Calculated properties

## monoclinic Pt(HF2)F4 in C2/m, No. 12
r2SCAN+rVV10 results
absolute value of the spin moment μS at the Pt site (SOC included): 0.30 Bohr magnetons

## orthorhombic AgPuO3 in Pnma, No. 62
r2SCAN+U results
absolute value of the spin moment μS at the Pu site (SOC included): 2.60 Bohr magnetons
total spin moment (SOC included): 2.85 μB per formula unit

## Nb2WCr in P4/mmm
DFT-r2SCAN results
absolute value of the spin moment μS at the Nb site (SOC included): 0.25 Bohr magnetons
absolute value of the spin moment μS at the Cr site (SOC included): 1.22 Bohr magnetons

## FeGeSbO6 in P42nm
r2SCAN+U results
absolute value of the spin moment μS at the Fe site (SOC included): 4.03 Bohr magnetons

## CsCr2SnO8 in C2/m
r2SCAN+U results
absolute value of the spin moment μS at the Cr site (SOC included): 0.42 Bohr magnetons
total spin moment (SOC included): 1.00 μB per formula unit

## Rb2RhTe3O12 in R-3m
DFT-r2SCAN results
absolute value of the spin moment μS at the Rh site (SOC included): 0.50 Bohr magnetons

## monoclinic Na3Sr2NpO6 in C2/m, No. 12
DFT-r2SCAN results
absolute value of the spin moment μS at the Np site (SOC included): 1.69 Bohr magnetons
total spin moment (SOC included): 1.88 μB per formula unit

## FeIr in Cm
DFT-r2SCAN results
absolute value of the spin moment μS at the Fe site (SOC included): 3.05 Bohr magnetons

## Tl2RhNp3O12 in P1
r2SCAN+U results
absolute value of the spin moment μS at the Rh site (SOC included): 0.48 Bohr magnetons
absolute value of the spin moment μS at the Np site (SOC included): 0.93 Bohr magnetons

## tetragonal VPt9In2 in P4/mmm, No. 123
DFT-r2SCAN results
absolute value of the spin moment μS at the V site (SOC included): 1.29 Bohr magnetons

## NiIr2Pt in I-4m2
DFT-r2SCAN results
absolute value of the spin moment μS at the Ni site (SOC included): 0.66 Bohr magnetons
absolute value of the spin moment μS at the Ir site (SOC included): 0.17 Bohr magnetons
total spin moment (SOC included): 1.00 μB per formula unit

## monoclinic KTl2OsBr8 in P2/m, No. 10
r2SCAN+rVV10 results
absolute value of the spin moment μS at the Os site (SOC included): 1.14 Bohr magnetons

## tetragonal TaVFe2 in P4/mmm, No. 123
DFT-r2SCAN results
absolute value of the spin moment μS at the Ta site (SOC included): 0.26 Bohr magnetons
absolute value of the spin moment μS at the V site (SOC included): 1.22 Bohr magnetons
absolute value of the spin moment μS at the Fe site (SOC included): 2.12 Bohr magnetons
total spin moment (SOC included): 2.14 μB per formula unit

## monoclinic Sc8Co2Bi in C2/m, No. 12
DFT-r2SCAN results
absolute value of the spin moment μS at the Co site (SOC included): 0.93 Bohr magnetons

## tetragonal CrFePt2 in I-4m2, No. 119
DFT-r2SCAN results
absolute value of the spin moment μS at the Cr site (SOC included): 3.12 Bohr magnetons
absolute value of the spin moment μS at the Fe site (SOC included): 3.31 Bohr magnetons
absolute value of the spin moment μS at the Pt site (SOC included): 0.19 Bohr magnetons
total spin moment (SOC included): 0.25 μB per formula unit

## tetragonal Hg4MnTe5 in I-4, No. 82
r2SCAN+rVV10 results
absolute value of the spin moment μS at the Mn site (SOC included): 4.33 Bohr magnetons